formula & symmetry & case & method & remark & result \\
\hline
Al$_2$MgS$_2$Se$_2$ & C2, No. 5 & - & AM05 & - & mean atomic volume 23.8 A^3/atom \\
Sc2RuCo & P4/mmm & (110) surface, 11.1 Å film & r²SCAN-L & doubtful: it includes the strain energy of another functional's geometry & specific surface energy 1.92 J/m2 \\
B$_2$NP(100) slab & Pmn2$_1$, No. 31 & 12.9 Å film & DFT-r2SCAN & - & specific surface energy -0.08 J/m2 \\
BaScTe3 & C2/m & (110) surface, 11.0 Å film & DFT-PBEsol & - & electron affinity 2.89 eV \\
Co$_4$Ni$_3$Pd$_3$ & P3m1, No. 156 & point defect $\mathrm{In_{Pd}}$ (site 1 of 3), 16.7% In & DFT-r2SCAN & - & N(E) within ~0.4 eV of E$_F$ 0.975 states/eV per atom; spin polarization near E$_F$ -69.31 %; total spin magnetic moment of the cell 21.39 Bohr magnetons; largest atomic spin magnetic moment 2.147 Bohr magnetons \\
As$_2$MnSc$_6$ & P-62m, No. 189 & - & DFT-PBEsol & - & mean atomic volume 19.1 A^3/atom \\
cubic BaZrO3 & Pm-3m & As substituting for O, 1 in 24 & DFT-r2SCAN & - & average distance from the impurity site to the 2 nearest atoms 2.485 angstrom; relative change in volume per atom 3.558 % \\
AsLa$_2$Se(110) slab & P4/mmm, No. 123 & 9.1 Å film & DFT-HSE06 & doubtful: it includes the strain energy of another functional's geometry & specific surface energy 0.56 J/m2 \\
Sc3In2Te6 & C2/m & (010) surface, 12.3 Å film & DFT-HSE06 & - & N(E) within ~0.2 eV of E$_F$ 0.326 states/eV per atom \\
Ga$_2$STe & Cm, No. 8 & point defect $\mathrm{Hg_{Ga}}$ (site 1 of 6), 1 in 18 & PBEsol+D3 & doubtful: it includes the strain energy of another functional's geometry & substitution energy 1.29 eV \\
CsKC2 & Pnma & (010) surface, 11.7 Å film & r²SCAN+SOC & - & E$_{vac}$ − E$_{VBM}$ 3.44 eV \\
Gd2B3C2 & Cmmm & (010) surface, 6.8 Å film & DFT-PBEsol & - & work function φ 5.62 eV \\
Br$_{17}$Ca$_3$Ge$_3$Na$_6$Se & P1, No. 1 & - & PBEsol+D3(BJ) & - & largest atomic spin magnetic moment 0.229 Bohr magnetons \\
Pd3AgZn & C2/m & neutral Ag-on-Zn antisite, 30-atom cell & DFT-PBEsol & - & N(E) within ~0.4 eV of E$_F$ 0.570 states/eV per atom \\
Sr$_2$GeO$_4$ (strontium orthogermanate) & P2$_1$/c, No. 14 & point defect $\mathrm{Bi_{Sr}}$ (8-fold site), 1 in 8 & DFT-r2SCAN & - & substitution energy 6.50 eV \\
Al$_4$Co$_2$CuRu(100) slab & I4/mmm, No. 139 & 7.9 Å film & HSE03 & doubtful: it includes the strain energy of another functional's geometry & specific surface energy 1.69 J/m2 \\
MoNi$_5$ & Cmmm, No. 65 & - & EAM (force field) & without LO-TO splitting & highest Γ-point phonon frequency 310 cm^-1 \\
AlN$_2$W & P3m1, No. 156 & - & PET-OMAD-S (machine-learned potential) & - & single-crystal elastic constant C44 65.70 GPa; Poisson's ratio ν$_H$ in the Hill approximation 0.357; speed of sound (longitudinal, polycrystalline) 6.231 km s⁻¹; speed of sound (shear waves, polycrystal) 2.941 km s⁻¹; Debye temperature from elastic constants 442.2 K \\
CuLi$_2$Sn$_2$(001) slab & I4$_1$/amd, No. 141 & 9.6 Å film & DFT-r2SCAN & - & N(E) within ~0.2 eV of E$_F$ 0.491 states/eV per atom \\
NbS$_8$W$_3$ & Pm, No. 6 & - & r²SCAN+D3(BJ) & - & mean atomic volume 18.1 A^3/atom \\
Sb8Se3 & C2/m & S substituting for Se (3-fold site), 1 in 9 & rVV10 & - & substitution energy -0.09 eV \\
BiF$_3$ (bismuth fluoride) & P-3c1, No. 165 & (0001) face, 3.6 Å film & DFT-PBEsol & - & specific surface energy 0.36 J/m2 \\
AuSnSrZn$_2$ & I4mm, No. 107 & - & DFT-PBEsol & - & N(E) within ~0.4 eV of E$_F$ 0.366 states/eV per atom \\
AlMoO$_8$Sr$_4$ & Cmmm, No. 65 & - & r²SCAN+D3(BJ) & doubtful: differences from other cells or methods may come from unequal k-meshes, smearings or other settings & largest atomic spin magnetic moment 0.588 Bohr magnetons \\
Ge$_6$Nb$_2$Ti(001) slab & C222, No. 21 & 20.3 Å film & r²SCAN+SOC & - & N(E) within ~0.2 eV of E$_F$ 0.551 states/eV per atom \\
FeGa$_3$Mg$_2$ & P6$_3$/mmc, No. 194 & neutral point defect $\mathrm{Ga_{Fe}}$, 36-atom cell, from the pure elements & SevenNet-l3i5 (machine-learned potential) & - & formation energy E$_f$ 0.54 eV \\
Nb5B2As & Fmmm & neutral Nb vacancy (3-fold site), 32-atom cell & DFT-HSE06 & - & N(E) within ~0.4 eV of E$_F$ 0.289 states/eV per atom \\
BaSiSr & Pnma, No. 62 & - & DFT-r2SCAN & - & bulk elastic modulus 29 GPa \\
Sr2RuGa & R3m & - & DFT-r2SCAN & - & N(E) within ~0.4 eV of E$_F$ 0.652 states/eV per atom \\
Ag$_2$CdHgRb$_2$Se$_4$ & C222, No. 21 & - & DFT-HSE06 & - & Debye temperature from elastic constants 142.1 K \\
K2TlCl3 & Immm & - & DFT-r2SCAN & - & mean atomic volume 31.9 A^3/atom \\
GaMg$_2$Rh & P6$_3$/mmc, No. 194 & point defect $\mathrm{Pb_{Ga}}$, 1 in 8 & DFT-r2SCAN & doubtful & substitution energy 1.01 eV \\